DFT results

tetragonal La2AgGa7 (space group P-4m2) was studied in r2SCAN meta-GGA, where its calculated bandgap energy equals 0.00 eV.